Relaxed structures from a DFT study of these cases:
- an O vacancy with 2 N in place of 2 O beside it near the interface of amorphous Al2O3 on amorphous InGaZnO4
- an O vacancy near the interface of amorphous Al2O3 on amorphous InGaZnO4

They can include metastable forms and reference structures, such as a clean host or a free molecule. Learned potentials proposed many of the starting structures, and made any amorphous part.

A periodic cell (Al52Ga20In20N2O155Zn20, charge +5, net moment 1 μB), relaxed in r2SCAN:
269
Lattice="11 0 0 0 11 0 0 0 25.6374" pbc="T T T"
O 5.615 7.03 0.24
O 0.321 9.924 0.239
O 7.58 9.534 0.339
Ga 8.39 3.938 0.47
In 2.579 3.923 0.619
Zn 3.578 0.53 0.681
Zn 7.253 0.357 0.92
In 3.605 7.526 0.986
O 1.488 7.752 1.068
In 9.453 9.094 1.101
O 5.736 3.172 1.213
Ga 5.643 5.203 1.211
O 9.072 5.444 1.254
In 0.056 6.193 1.317
O 3.816 5.414 1.381
O 3.384 9.776 1.537
O 9.076 2.691 1.618
O 3.08 2.145 1.693
Zn 10.995 2.882 1.707
O 0.411 0.97 1.765
Zn 1.507 9.661 1.857
O 0.976 4.431 2.236
O 5.832 0.272 2.355
O 8.78 10.695 2.424
Ga 5.752 2.09 2.634
O 9.682 7.63 2.609
O 6.395 5.571 2.897
O 4.379 7.703 3.002
Ga 10.377 0.306 3.121
Zn 8.495 5.917 3.092
Ga 2.84 2.007 3.495
Zn 8.839 2.892 3.549
O 0.433 9.754 3.506
In 4.307 9.87 3.452
O 1.04 6.712 3.632
O 7.16 2.081 3.829
O 4.582 2.691 3.953
Ga 1.363 4.869 4.026
Ga 10.779 8.028 4.038
Zn 4.996 4.704 4.057
Zn 2.898 7.123 4.14
O 2.939 0.326 4.158
In 7.362 10.927 4.173
O 9.395 4.54 4.304
O 1.657 3.007 4.429
In 6.027 7.332 4.352
O 10.103 1.486 4.493
O 6.021 9.39 4.505
O 3.216 5.226 4.619
O 7.949 6.879 4.988
O 2.97 8.785 5.089
Zn 1.65 10.187 5.069
O 8.791 10.046 5.444
Ga 5.695 2.429 5.554
O 6.184 4.227 5.576
Zn 0.114 2.975 5.677
O 10.684 8.159 5.836
O 0.86 4.932 5.926
O 6.567 0.9 5.968
In 8.292 4.966 5.988
O 5.106 6.827 6.197
In 9.758 0.554 6.463
In 2.783 4.091 6.456
In 8.652 8.247 6.597
O 4.121 2.385 6.651
O 0.816 10.754 6.743
Zn 0.287 6.536 6.774
In 3.835 8.272 6.93
O 9.713 2.633 7.034
Zn 2.698 0.936 7.118
O 1.486 2.543 7.201
O 4.116 10.388 7.321
Zn 5.696 5.386 7.407
O 9.398 6.319 7.381
O 1.726 7.677 7.629
In 6.304 10.827 7.69
O 7.433 4.442 7.825
O 7.042 8.841 7.839
Ga 0.754 9.27 7.874
O 8.411 0.409 8.108
O 4.014 4.557 8.157
In 8.057 2.533 8.485
Ga 4.367 2.666 8.586
O 6.045 1.86 8.656
O 10.08 9.041 8.688
In 0.228 3.022 8.803
Zn 8.62 5.505 9
O 4.177 8.297 9.047
O 3.258 1.146 9.131
Ga 3.816 10.197 9.218
O 1.9 9.743 9.343
O 5.949 6.056 9.41
O 9.418 3.786 9.631
Zn 2.172 7.649 9.602
In 6.268 8.136 9.644
O 10.858 1.159 9.692
O 5.591 10.409 9.926
In 9.3 10.857 9.941
O 1.692 3.872 10.003
Zn 1.573 0.484 10.113
Ga 4.46 5.223 10.112
O 8.274 7.004 10.25
Ga 9.923 7.873 10.203
O 4.495 3.352 10.409
O 0.432 6.914 10.412
Zn 6.058 1.367 10.587
O 8.012 1.445 10.57
O 3.099 6.384 10.731
Ga 2.834 2.933 11.194
O 9.637 9.341 11.362
Zn 7.169 5.832 11.492
In 9.206 2.765 11.6
In 1.212 5.321 11.565
O 2.148 1.329 11.721
O 3.374 9.309 11.781
Ga 4.182 7.437 11.94
O 5.873 8.43 11.924
O 5.275 5.812 11.976
Zn 5.002 10.349 12.118
O 10.916 3.666 12.174
O 5.204 1.258 12.301
O 8.038 4.381 12.356
O 2.745 4.135 12.564
O 10.07 1.05 12.792
Ga 0.897 1.236 13.031
Ga 9.854 9.01 13.149
Ga 2.306 9.095 13.281
Zn 4.301 4.795 13.351
O 0.56 8.253 13.418
O 3.193 7.339 13.481
O 8.34 7.751 13.457
O 0.624 5.551 13.692
Ga 6.61 8.515 13.658
Ga 5.911 1.946 13.805
O 7.75 2.164 13.941
Al 0.022 3.948 13.892
O 1.473 10.701 13.88
Al 7.791 3.988 14.049
O 6.374 10.284 14.052
O 5.845 3.81 14.263
O 0.884 2.491 14.372
Al 0.706 6.962 14.65
O 9.526 9.915 14.7
In 9.277 0.976 14.781
O 9.495 3.892 14.901
O 7.488 5.503 14.987
Al 8.53 6.9 15.022
O 5.633 7.763 15.081
O 4.139 5.615 15.246
Al 3.717 7.455 15.248
O 3.095 9.199 15.161
O 5.259 1.33 15.467
O 10.197 7.206 15.548
Al 1.84 10.352 15.581
Al 5.813 5.127 15.682
Al 6.231 10.854 15.699
O 2.994 3.276 15.783
O 2.004 6.71 15.795
Al 2.544 4.984 16.04
Al 1.404 2.412 16.084
O 8.084 8.209 16.173
Al 9.791 8.904 16.175
O 7.792 0.408 16.346
O 2.163 0.854 16.359
O 0.724 4.184 16.385
O 0.446 9.581 16.419
O 10.452 1.78 16.474
Al 4.417 2.549 16.469
Al 10.032 3.504 16.573
Al 6.444 7.91 16.775
O 5.332 3.945 17.017
O 5.665 9.72 16.993
O 6.259 6.184 17.107
O 3.946 7.623 17.265
O 7.874 3.028 17.442
Al 4.132 9.262 17.735
O 2.651 5.131 17.837
Al 7.831 1.268 17.863
O 2.659 10.05 17.88
O 4.085 1.762 17.985
O 1.488 2.431 18.133
Al 0.924 9.485 18.115
Al 2.514 0.871 18.209
Al 2.654 6.837 18.215
Al 5.879 5.023 18.339
O 10.249 3.47 18.392
N 7.395 3.849 18.493
Al 1.214 4.234 18.474
O 1.238 7.823 18.541
O 6.91 8.238 18.517
O 10.033 8.98 18.503
O 6.384 0.612 18.697
Al 10.836 1.75 18.7
O 9.248 0.837 18.803
O 0.753 0.102 18.912
O 0.125 5.601 18.914
Al 6.47 9.858 18.989
Al 10.589 7.269 19.19
O 8.882 6.445 19.285
Al 4.934 1.438 19.472
Al 9.594 4.778 19.467
O 4.771 9.299 19.527
O 8.037 3.734 19.596
Al 9.4 10.266 19.603
Al 7.373 7.112 19.794
O 3.379 6.746 19.872
O 3.445 0.552 20.012
N 5.905 5.957 19.975
O 7.784 10.029 20.21
O 1.831 4.198 20.291
Al 4.901 7.63 20.422
O 0.395 1.887 20.507
O 5.788 2.337 20.636
Al 0.824 0.139 20.781
O 1.845 9.555 20.841
Al 2.798 5.497 20.986
O 10.768 7.384 20.962
Al 3.558 10.037 21.014
O 10.247 10.37 21.109
O 9.832 4.575 21.166
O 6.702 8.03 21.233
Al 1.281 3.01 21.498
Al 5.727 5.323 21.7
Al 1.175 8.154 21.728
O 4.108 4.572 21.796
O 4.035 8.425 21.784
Al 0.018 5.737 21.933
Al 7.508 9.502 21.902
Al 6.693 1.84 22.012
O 1.743 6.453 22.045
O 6.647 0.025 22.495
O 2.649 2.346 22.484
O 8.309 2.425 22.47
O 0.949 0.326 22.551
Al 8.823 4.293 22.617
O 7.182 4.979 22.634
O 0.64 4.086 22.743
O 3.839 10.866 22.651
Al 10.435 10.293 22.946
Al 4.032 3.284 23.023
O 8.899 9.165 22.979
O 5.201 6.425 23.147
O 5.631 2.53 23.238
O 9.76 5.991 23.168
Al 2.438 0.761 23.28
O 0.5 8.787 23.273
Al 4.232 7.913 23.463
Al 5.288 10.808 23.683
Al 9.318 7.565 23.811
Al 8.831 1.881 24.097
Al 6.606 5.909 24.118
O 5.463 9.093 24.102
O 10.007 0.575 24.26
O 7.663 7.27 24.341
O 9.394 3.647 24.355
Al 0.214 3.99 24.432
O 2.855 8.031 24.544
O 4.018 3.479 24.764
O 2.169 0.506 24.948
Al 1.053 8.392 25.003
O 5.133 0.775 25.137
Al 5.678 2.551 25.108
O 7.484 1.873 25.227
Al 6.599 8.348 25.243
O 6.785 4.65 25.329
O 1.056 5.213 25.316
O 10.286 7.694 25.291
O 0.634 2.586 25.39
Al 0.501 0.75 25.561

A periodic cell (Al52Ga20In20N2O155Zn20, charge +6), relaxed in r2SCAN:
269
Lattice="11 0 0 0 11 0 0 0 25.6374" pbc="T T T"
O 5.634 7.002 0.248
O 0.325 9.911 0.269
O 7.604 9.517 0.355
Ga 8.418 3.932 0.481
In 2.601 3.907 0.619
Zn 3.577 0.49 0.674
Zn 7.299 0.34 0.943
In 3.608 7.492 1.024
O 1.481 7.737 1.102
In 9.471 9.066 1.113
O 5.778 3.146 1.234
Ga 5.666 5.178 1.226
O 9.102 5.436 1.268
In 0.074 6.177 1.301
O 3.839 5.382 1.42
O 9.092 2.677 1.625
O 3.39 9.753 1.555
O 3.099 2.12 1.677
Zn 0.01 2.873 1.704
O 0.432 0.967 1.776
Zn 1.517 9.638 1.881
O 0.993 4.422 2.227
O 5.855 0.234 2.367
O 8.792 10.684 2.431
Ga 5.757 2.048 2.638
O 9.689 7.621 2.638
O 6.425 5.551 2.91
O 4.4 7.678 3.017
Ga 10.386 0.301 3.12
Zn 8.534 5.901 3.114
Ga 2.845 1.986 3.472
Zn 8.817 2.877 3.544
O 0.433 9.749 3.519
In 4.327 9.846 3.46
O 1.047 6.708 3.663
O 7.156 2.048 3.85
O 4.585 2.674 3.947
Zn 5.005 4.678 4.031
Ga 1.368 4.865 4.009
Ga 10.791 8.027 4.068
O 2.969 0.318 4.157
Zn 2.913 7.107 4.153
In 7.374 10.888 4.179
O 9.421 4.503 4.311
In 6.069 7.306 4.342
O 1.68 2.993 4.425
O 10.102 1.481 4.493
O 6.036 9.354 4.517
O 3.228 5.206 4.61
O 7.982 6.844 5.021
O 2.971 8.778 5.083
Zn 1.667 10.199 5.051
Ga 5.704 2.382 5.53
O 8.807 10.019 5.452
Zn 0.078 2.972 5.627
O 6.214 4.177 5.558
O 0.849 4.897 5.902
O 10.718 8.157 5.882
O 6.542 0.848 5.968
In 8.357 4.929 6.022
O 5.122 6.811 6.177
In 2.756 4.008 6.376
In 9.743 0.563 6.452
In 8.664 8.229 6.629
O 4.122 2.36 6.651
O 0.796 10.751 6.707
Zn 0.313 6.491 6.78
In 3.84 8.249 6.914
O 9.658 2.682 7.005
Zn 2.675 0.882 7.113
O 1.456 2.504 7.181
Zn 5.693 5.288 7.228
O 4.098 10.354 7.334
O 9.436 6.283 7.395
O 1.746 7.617 7.622
In 6.277 10.801 7.701
O 7.033 8.816 7.849
Ga 0.715 9.198 7.755
O 7.391 4.501 7.862
O 8.391 0.432 8.084
O 4.011 4.578 8.065
In 8.037 2.56 8.495
Ga 4.351 2.61 8.572
O 10.054 9.027 8.637
O 6.041 1.868 8.668
In 0.205 3.044 8.759
Zn 8.627 5.525 9.03
O 4.184 8.232 9.025
O 3.242 1.124 9.108
O 1.84 9.733 9.229
Ga 3.771 10.131 9.237
O 9.423 3.802 9.634
Zn 2.168 7.679 9.612
O 10.824 1.205 9.695
O 5.898 6.011 9.728
In 6.279 8.112 9.659
Ga 4.253 5.211 9.852
O 5.574 10.411 9.883
In 9.287 10.86 9.891
Zn 1.538 0.479 10.008
O 1.684 3.919 9.96
O 8.254 7.032 10.227
Ga 9.898 7.889 10.181
O 4.418 3.395 10.359
O 0.435 6.956 10.411
Zn 6.08 1.354 10.594
O 8.016 1.453 10.558
O 3.118 6.372 10.778
Ga 2.791 2.94 11.181
O 9.602 9.371 11.325
Zn 6.99 5.679 11.425
In 1.142 5.304 11.523
O 3.258 9.398 11.469
O 2.12 1.313 11.642
In 9.229 2.745 11.601
O 5.775 8.575 11.927
Ga 4.245 7.382 11.967
Zn 4.892 10.392 11.983
O 10.971 3.567 12.213
O 5.176 1.269 12.294
O 8.002 4.335 12.302
O 5.384 6.014 12.463
O 2.705 4.12 12.578
O 10.065 0.957 12.792
Ga 2.102 9.146 12.863
Ga 0.878 1.233 12.954
Ga 9.736 9.114 13.137
Zn 4.321 4.678 13.32
O 0.461 8.317 13.311
O 3.165 7.691 13.437
O 8.281 7.86 13.475
O 0.536 5.613 13.567
Ga 6.538 8.581 13.649
Ga 5.92 1.877 13.828
O 1.61 10.678 13.791
O 7.751 2.144 13.92
Al 0.128 3.953 13.939
Al 7.778 3.985 14.008
O 6.439 10.355 14.105
O 0.919 2.397 14.348
O 5.854 3.769 14.307
Al 0.663 7.013 14.547
In 9.293 1.025 14.803
O 9.49 3.831 14.835
O 9.573 9.967 14.757
O 7.511 5.51 14.956
Al 8.487 6.963 15.01
O 5.616 7.811 15.096
O 4.129 5.657 15.178
Al 3.712 7.471 15.161
O 5.276 1.35 15.535
O 10.184 7.234 15.497
O 3.254 9.314 15.467
Al 1.832 10.375 15.501
Al 5.815 5.179 15.643
O 2.01 6.766 15.638
Al 6.292 10.895 15.747
O 3.026 3.3 15.79
Al 1.464 2.417 16.047
O 0.752 4.256 16.029
Al 2.54 5.037 15.977
O 8.09 8.241 16.219
Al 9.824 8.908 16.207
O 7.818 0.504 16.406
O 2.165 0.831 16.4
O 0.522 9.558 16.407
O 10.53 1.83 16.498
Al 4.443 2.596 16.515
Al 10.16 3.591 16.455
Al 6.429 7.955 16.816
O 5.253 4.068 17.039
O 5.678 9.751 16.998
O 6.334 6.205 17.089
Al 3.959 9.346 17.064
O 4.029 7.621 17.28
O 7.31 2.884 17.835
O 2.684 5.225 17.788
Al 7.768 1.144 18.008
O 4.048 1.83 18.043
O 1.418 2.6 18.07
Al 1.002 9.491 18.125
O 2.76 10.031 18.055
O 9.828 3.503 18.196
Al 2.509 0.856 18.251
Al 5.737 5.179 18.344
Al 2.77 6.92 18.283
O 1.262 7.782 18.484
O 10.088 8.974 18.482
Al 10.776 1.809 18.559
O 6.852 8.233 18.567
N 7.153 3.775 18.718
Al 1.507 4.282 18.691
O 0.772 0.175 18.823
O 6.3 0.548 18.772
O 9.254 0.82 18.823
O 0.202 5.475 18.944
Al 6.357 9.816 19.089
O 8.914 6.439 19.234
Al 10.657 7.233 19.166
Al 9.618 4.787 19.409
Al 4.861 1.403 19.54
Al 9.415 10.229 19.604
O 7.817 3.697 19.736
Al 7.398 7.125 19.818
O 3.402 6.74 19.938
O 4.849 9.399 19.898
N 5.901 6 20.012
O 3.306 0.636 20.073
O 7.804 9.984 20.211
O 0.395 1.972 20.407
O 2.009 4.173 20.393
Al 4.91 7.696 20.55
Al 0.857 0.2 20.705
O 5.778 2.274 20.679
O 1.824 9.564 20.786
O 10.846 7.362 20.93
Al 3.543 10.039 21.02
O 9.776 4.584 21.114
Al 2.874 5.528 21.125
O 10.29 10.406 21.078
O 6.764 7.985 21.32
Al 1.306 2.96 21.532
Al 5.774 5.374 21.748
Al 1.261 8.15 21.737
O 4.186 4.582 21.866
Al 0.007 5.73 21.918
O 3.864 8.342 21.892
Al 7.553 9.492 21.921
Al 6.71 1.8 22.048
O 1.73 6.415 22.114
O 6.691 -0.001 22.536
O 0.98 0.423 22.474
O 2.682 2.379 22.544
O 8.329 2.415 22.472
Al 8.839 4.282 22.628
O 3.866 10.866 22.647
O 0.569 4.046 22.709
O 7.203 4.975 22.676
Al 10.5 10.31 22.907
O 8.973 9.155 22.961
Al 4.092 3.28 23.064
O 9.755 5.988 23.143
O 5.232 6.442 23.192
Al 2.466 0.762 23.273
O 5.667 2.495 23.275
O 0.601 8.844 23.265
Al 4.226 7.894 23.543
Al 5.305 10.794 23.698
Al 9.323 7.559 23.81
Al 8.857 1.861 24.101
O 5.459 9.085 24.139
O 10.054 0.568 24.24
Al 6.625 5.912 24.169
O 9.408 3.636 24.369
Al 0.23 3.961 24.427
O 7.683 7.278 24.363
O 2.864 7.996 24.627
O 4.072 3.483 24.798
O 2.169 0.457 24.93
Al 1.071 8.396 25.018
Al 5.709 2.516 25.137
O 5.138 0.756 25.155
O 7.513 1.833 25.234
O 1.081 5.186 25.299
O 10.32 7.683 25.267
Al 6.606 8.342 25.27
O 0.66 2.564 25.389
O 6.818 4.64 25.36
Al 0.516 0.73 25.567

A periodic cell (Al52Ga20In20N2O155Zn20, charge +4), relaxed in r2SCAN:
269
Lattice="11 0 0 0 11 0 0 0 25.6374" pbc="T T T"
O 5.588 7.02 0.243
O 0.293 9.908 0.218
O 7.548 9.517 0.341
Ga 8.351 3.932 0.476
In 2.532 3.919 0.615
Zn 3.543 0.535 0.696
Zn 7.099 0.325 0.841
In 3.575 7.523 0.987
O 1.452 7.735 1.058
In 9.425 9.088 1.099
O 5.692 3.158 1.231
Ga 5.601 5.194 1.225
O 9.024 5.443 1.259
In 0.016 6.178 1.301
O 3.774 5.411 1.369
O 3.36 9.768 1.535
O 9.049 2.694 1.627
O 3.032 2.148 1.699
Zn 10.968 2.867 1.701
O 0.373 0.953 1.751
Zn 1.481 9.65 1.839
O 0.942 4.425 2.229
O 5.798 0.263 2.36
O 8.777 10.651 2.451
O 9.683 7.612 2.601
Ga 5.758 2.08 2.652
O 6.368 5.554 2.905
O 4.367 7.694 2.996
Ga 10.368 0.282 3.129
Zn 8.484 5.899 3.11
Ga 2.832 2.003 3.507
O 0.44 9.739 3.507
In 4.293 9.858 3.453
Zn 8.844 2.872 3.564
O 1.05 6.699 3.632
O 7.165 2.056 3.836
O 4.579 2.671 3.966
Ga 1.355 4.858 4.027
Ga 10.785 8.009 4.028
Zn 5 4.682 4.091
O 2.925 0.315 4.155
Zn 2.904 7.106 4.157
In 7.37 10.905 4.175
O 9.393 4.527 4.313
O 1.636 3 4.427
In 6.02 7.317 4.35
O 10.107 1.468 4.498
O 6.021 9.372 4.486
O 3.214 5.205 4.621
O 7.942 6.854 4.991
O 2.978 8.776 5.093
Zn 1.647 10.169 5.081
O 8.792 10.039 5.467
Ga 5.691 2.405 5.577
O 6.196 4.198 5.591
Zn 0.12 2.974 5.705
O 10.68 8.136 5.821
O 0.868 4.935 5.935
O 6.558 0.869 5.969
In 8.305 4.944 6.013
O 5.093 6.81 6.189
In 9.766 0.549 6.48
In 2.788 4.096 6.48
In 8.661 8.23 6.601
O 4.118 2.372 6.661
Zn 0.295 6.542 6.79
O 0.828 10.745 6.758
In 3.85 8.276 6.939
O 9.704 2.632 7.032
Zn 2.702 0.935 7.145
O 1.486 2.549 7.224
O 4.123 10.386 7.329
Zn 5.7 5.392 7.431
O 9.404 6.309 7.397
O 1.736 7.688 7.641
In 6.327 10.819 7.711
O 7.44 4.435 7.848
O 7.051 8.822 7.84
Ga 0.782 9.286 7.925
O 8.429 0.4 8.127
O 4.028 4.544 8.16
In 8.079 2.528 8.518
Ga 4.391 2.671 8.602
O 6.066 1.854 8.667
O 10.101 9.034 8.709
In 0.257 3.029 8.853
Zn 8.617 5.5 9.03
O 3.287 1.145 9.143
O 4.191 8.303 9.053
Ga 3.844 10.201 9.233
O 5.956 6.078 9.387
O 1.929 9.745 9.382
Zn 2.217 7.636 9.613
O 10.9 1.128 9.654
O 9.439 3.778 9.652
In 6.285 8.142 9.664
O 5.63 10.4 9.917
O 1.747 3.871 10.024
In 9.331 10.854 9.963
Zn 1.61 0.494 10.149
Ga 4.535 5.223 10.186
Ga 9.961 7.868 10.23
O 8.306 7.003 10.281
O 4.543 3.35 10.42
O 0.473 6.905 10.414
Zn 6.085 1.341 10.61
O 8.043 1.437 10.585
O 3.153 6.391 10.756
Ga 2.891 2.946 11.234
O 9.69 9.342 11.381
In 1.261 5.323 11.589
Zn 7.254 5.906 11.613
O 2.191 1.344 11.741
In 9.219 2.751 11.66
O 3.425 9.305 11.829
O 5.92 8.413 11.94
O 5.333 5.799 12.001
Ga 4.23 7.434 11.974
O 10.962 3.657 12.159
Zn 5.019 10.357 12.236
O 5.22 1.273 12.322
O 8.044 4.365 12.363
O 2.831 4.172 12.579
O 10.12 1.052 12.819
Ga 0.943 1.25 13.063
Ga 9.905 9.029 13.177
Ga 2.346 9.074 13.321
Zn 4.364 4.82 13.448
O 0.604 8.246 13.432
O 3.259 7.311 13.516
O 8.376 7.769 13.461
O 0.631 5.561 13.68
Ga 6.64 8.504 13.69
Ga 5.946 1.937 13.839
O 7.786 2.136 13.875
Al 0.054 3.945 13.887
O 1.516 10.7 13.882
O 6.331 10.279 14.042
Al 7.83 3.982 14.069
O 0.988 2.535 14.362
O 5.889 3.774 14.361
Al 0.724 6.951 14.671
O 9.553 9.931 14.713
In 9.3 1.003 14.828
O 9.532 3.864 14.825
O 7.471 5.565 14.888
Al 8.56 6.906 15.034
O 5.644 7.809 15.12
O 3.106 9.184 15.183
O 4.224 5.593 15.343
Al 3.758 7.433 15.293
O 5.3 1.328 15.506
O 10.22 7.231 15.56
Al 1.863 10.365 15.587
Al 6.234 10.826 15.712
Al 5.924 5.077 15.803
O 2.04 6.678 15.787
O 3.029 3.281 15.862
Al 1.381 2.419 16.113
Al 2.584 4.976 16.108
O 8.095 8.21 16.181
Al 9.797 8.931 16.211
O 7.823 0.255 16.364
O 2.184 0.862 16.366
O 10.543 1.79 16.446
O 0.693 4.166 16.439
O 0.478 9.582 16.411
Al 4.478 2.571 16.523
Al 9.904 3.51 16.613
Al 6.465 7.914 16.805
O 8.06 2.771 16.88
O 5.647 9.735 17.028
O 5.446 3.896 17.183
N 8.102 4.194 17.196
O 6.267 6.212 17.164
O 3.927 7.625 17.298
Al 7.849 1.275 17.799
Al 4.125 9.258 17.767
O 2.586 5.135 17.898
O 2.667 10.069 17.914
O 4.096 1.748 18.002
Al 0.939 9.491 18.107
Al 2.526 0.891 18.207
O 1.499 2.421 18.178
Al 2.652 6.833 18.255
Al 1.08 4.239 18.416
Al 6.138 5.003 18.423
O 10.023 9.01 18.437
O 10.245 3.393 18.495
O 6.887 8.276 18.542
O 7.785 4.257 18.648
O 1.238 7.833 18.557
O 6.404 0.659 18.691
Al 10.848 1.732 18.725
O 10.968 5.631 18.731
O 9.238 0.845 18.791
O 0.741 0.078 18.933
Al 6.454 9.903 18.97
Al 10.556 7.295 19.143
Al 9.421 4.838 19.278
O 8.865 6.607 19.348
Al 4.965 1.482 19.478
O 4.761 9.314 19.556
Al 9.388 10.273 19.576
O 3.362 6.756 19.917
Al 7.355 7.197 19.855
N 5.927 5.988 20.027
O 3.493 0.583 20.058
O 7.772 10.048 20.207
O 1.661 4.277 20.317
O 0.38 1.834 20.538
Al 4.885 7.642 20.451
O 5.854 2.419 20.608
Al 0.804 0.1 20.795
O 10.804 7.368 20.91
O 1.849 9.549 20.868
O 9.62 4.606 21.017
Al 2.746 5.494 20.99
Al 3.559 10.055 21.025
O 10.225 10.331 21.102
O 6.656 8.086 21.283
Al 1.201 3.014 21.484
Al 5.684 5.316 21.711
Al 1.18 8.12 21.733
O 4.061 4.555 21.786
Al 10.927 5.71 21.801
O 4.01 8.441 21.809
Al 7.49 9.541 21.899
Al 6.67 1.857 22.016
O 1.694 6.409 22.082
O 6.617 0.046 22.5
O 2.561 2.382 22.514
O 8.289 2.425 22.468
O 0.916 0.286 22.574
Al 8.789 4.301 22.571
O 0.416 4.04 22.684
O 7.121 4.937 22.66
O 3.809 10.892 22.679
Al 10.403 10.27 22.943
Al 3.98 3.282 23.027
O 8.864 9.167 22.988
O 9.702 5.99 23.083
O 5.566 2.497 23.234
O 5.159 6.415 23.162
Al 2.393 0.771 23.287
O 0.456 8.75 23.264
Al 4.208 7.915 23.475
Al 5.261 10.819 23.694
Al 9.29 7.548 23.785
Al 8.803 1.891 24.099
Al 6.567 5.889 24.126
O 5.433 9.1 24.119
O 9.965 0.57 24.258
O 7.637 7.245 24.339
O 9.327 3.666 24.372
Al 0.143 3.986 24.41
O 2.825 8.03 24.549
O 3.983 3.474 24.769
O 2.143 0.524 24.961
Al 1.016 8.368 24.99
Al 5.648 2.567 25.113
O 5.135 0.764 25.175
O 7.447 1.88 25.22
Al 6.575 8.329 25.236
O 6.726 4.627 25.341
O 1.012 5.196 25.287
O 10.246 7.67 25.28
O 0.578 2.581 25.369
Al 0.459 0.742 25.549
